| Crystal | Space group | Case | Theory | Result |
|---|---|---|---|---|
| HfZrW2Mo2 | Imm2 | at 6 GPa | DFT-r2SCAN | longest distance from W to its first shell of neighbours 2.674 Å; change in volume -2.604 % |
| WGeO4 | Pnna | under biaxial strain of -1% in the (010) plane | DFT-r2SCAN | longest distance from W to its first shell of neighbours 2.052 Å; strain normal to the (010) plane 0.420 % |
| TiW | Cmmm | under biaxial strain of -3% in the (001) plane | DFT-PBEsol | longest distance from W to its first shell of neighbours 2.745 Å; strain normal to the (001) plane 3.289 % |
| ferberite (FeWO4) | P2/c | -2% strain applied along the [001] axis | DFT-PBEsol | longest distance from W to its first shell of neighbours 2.106 Å; mean transverse strain 0.633 % |
| Ta3W2Ru5 | P2/m | at 8 GPa | DFT-PBE | longest distance from W to its first shell of neighbours 2.970 Å; change in volume -2.782 % |
| TiWNi4 | C2/m | under biaxial strain of +2% in the (010) plane | DFT-PBE | longest distance from W to its first shell of neighbours 2.689 Å; strain normal to the (010) plane -2.170 % |
| W2MoS5Se | Cm | +2% strain applied along the [010] axis | PBE+D3(BJ) | longest distance from W to its first shell of neighbours 2.537 Å; mean transverse strain -0.431 % |
| W4S3Te5 | Pm | -1% uniaxial strain along [010] | r2SCAN+D3(BJ) | longest distance from W to its first shell of neighbours 2.828 Å; mean transverse strain 0.275 % |
| WMo3Te8 | Pm | at 8 gigapascals | PBE+D3(BJ) | longest distance from W to its first shell of neighbours 2.815 Å; change in volume -9.981 % |
| Ta3WMo2 | Amm2 | -1.5% strain applied along the [010] axis | DFT-r2SCAN | longest distance from W to its first shell of neighbours 2.822 Å; mean transverse strain 0.513 % |
| NbWTi2O8 | Pm | -1.5% biaxial strain in the (001) plane | DFT-r2SCAN | longest distance from W to its first shell of neighbours 2.039 Å; strain normal to the (001) plane 1.789 % |
| WMo3 | Cmmm | -3% uniaxial strain along [010] | DFT-PBEsol | longest distance from W to its first shell of neighbours 2.752 Å; mean transverse strain 1.004 % |
| WMoO6 | P21/m | under biaxial strain of +1% in the (001) plane | rev-vdW-DF2 | longest distance from W to its first shell of neighbours 2.076 Å; strain normal to the (001) plane -1.492 % |
| HfWO5 | C2 | under biaxial strain of +3.6% in the (100) plane | DFT-r2SCAN | longest distance from W to its first shell of neighbours 2.107 Å; strain normal to the (100) plane -1.663 % |
| W4S5Se3 | Cm | -0.5% uniaxial strain along [001] | PBE+D3(BJ) | longest distance from W to its first shell of neighbours 2.530 Å; mean transverse strain 0.084 % |
| TaW3Si8 | C2/m | +2% strain applied along the [100] axis | DFT-PBE | longest distance from W to its first shell of neighbours 2.712 Å; mean transverse strain -0.352 % |
| WMo | Cmme | at 3 gigapascals | DFT-PBEsol | longest distance from W to its first shell of neighbours 2.728 Å; change in volume -0.961 % |
| NbW3S7Se | Pm | under biaxial strain of +1% in the (001) plane | PBE+D3(BJ) | longest distance from W to its first shell of neighbours 2.546 Å; strain normal to the (001) plane -0.263 % |
| WGeSi | Cm | under biaxial strain of +1% in the (001) plane | DFT-PBE | longest distance from W to its first shell of neighbours 2.802 Å; strain normal to the (001) plane -0.408 % |
| WMoS2Se2 | Cm | +3.6% uniaxial strain along [001] | PBE+D3(BJ) | longest distance from W to its first shell of neighbours 2.555 Å; mean transverse strain -0.794 % |
| WRe3O12 | Pmm2 | +1.6% strain applied along the [100] axis | rVV10 | longest distance from W to its first shell of neighbours 1.998 Å; mean transverse strain -0.710 % |
| W2CoB2 | Immm | - | DFT-PBEsol | longest distance from W to its first shell of neighbours 2.846 Å |
| NbW5 | Cmmm | at 6 gigapascals | DFT-PBEsol | longest distance from W to its first shell of neighbours 3.192 Å; change in volume -1.942 % |
| TaNbW2 | P2/m | under biaxial strain of -2% in the (001) plane | DFT-PBEsol | longest distance from W to its first shell of neighbours 2.847 Å; strain normal to the (001) plane 2.572 % |
| WPdSi | Pnma | under biaxial strain of +1% in the (001) plane | DFT-PBE | longest distance from W to its first shell of neighbours 3.274 Å; strain normal to the (001) plane -0.979 % |
| W3MoS8 | Imm2 | -2% strain applied along the [100] axis | PBE+D3(BJ) | longest distance from W to its first shell of neighbours 2.413 Å; mean transverse strain 0.332 % |
| WMo3S8 | Pmm2 | under biaxial strain of -2.4% in the (010) plane | PBE+D3(BJ) | longest distance from W to its first shell of neighbours 2.390 Å; strain normal to the (010) plane 0.836 % |
| W3Ti4MoSi8 | Pm | under biaxial strain of +1.6% in the (010) plane | DFT-r2SCAN | longest distance from W to its first shell of neighbours 2.660 Å; strain normal to the (010) plane -1.910 % |
| NbW2Mo3 | C2/m | under biaxial strain of -0.8% in the (010) plane | DFT-r2SCAN | longest distance from W to its first shell of neighbours 2.774 Å; strain normal to the (010) plane 0.701 % |
| W3MoN4 | Pmm2 | under biaxial strain of +0.8% in the (100) plane | DFT-PBE | longest distance from W to its first shell of neighbours 2.227 Å; strain normal to the (100) plane -0.518 % |
| W2MoSi6 | C2/m | under biaxial strain of -0.5% in the (001) plane | DFT-PBEsol | longest distance from W to its first shell of neighbours 2.618 Å; strain normal to the (001) plane 0.180 % |
| W7Mo | C2/m | +1.6% strain applied along the [010] axis | DFT-PBE | longest distance from W to its first shell of neighbours 2.780 Å; mean transverse strain -0.455 % |